| Formula | Symmetry | System | Theory | Remark | Result |
|---|---|---|---|---|---|
| α-quartz SiO2 | P3_221 | carbon atom occupying a silicon lattice site adjacent to interstitial lithium, charge 0, spin 1/2, about C1 symmetry, nucleus: Li with 4 O at 1.70 to 2.26 Å, part of the defect, 2.87 Å from the atom with the most spin | PBEsol on HSE06 geometries | - | isotropic hyperfine constant a(⁷Li) 8.71 MHz; ⁷Li dipolar hyperfine coupling T (A∥ = a_iso + 2T) 1.06 MHz; nuclear quadrupole coupling constant of lithium-7 0.28 MHz; spin-up minus spin-down electron count in the atom's Voronoi cell 0.012 electrons |
| m-HfO2 | - | tin atom occupying a hafnium lattice site adjacent to interstitial lithium, charge 0, spin 1/2, about C1 symmetry, nucleus: Li with 5 O at 1.84 to 2.22 Å, 1 Sn at 2.40 Å and 2 Hf at 2.66 to 2.82 Å, part of the defect, 2.4 Å from the atom with the most spin | hybrid DFT (HSE06) | this charge is never the stable one | isotropic hyperfine constant a(⁷Li) 6.99 MHz; ⁷Li dipolar hyperfine coupling T (A∥ = a_iso + 2T) 1.86 MHz; nuclear quadrupole coupling constant of lithium-7 0.18 MHz; spin-up minus spin-down electron count in the atom's Voronoi cell 0.024 electrons; local s-channel spin population (PAW-sphere projection) 0.001 electrons; PAW-sphere p spin population of the atom 0.002 electrons |